First-principles data

- AgRuZn2 (Fm-3m): DFT-HSE06 bulk modulus 149 GPa
- F4H2KRb (I422), at 8 GPa: DFT-r2SCAN (remark: without LO-TO splitting) highest Γ-point phonon frequency 1537 cm-1
- Ti2W (I4/mmm), +3% biaxial strain in the (001) plane: DFT-HSE06 calculated band-gap energy 0.00 eV
- AlB4Ta (P6/mmm): MS-PBEl calculated band-gap energy 0.00 eV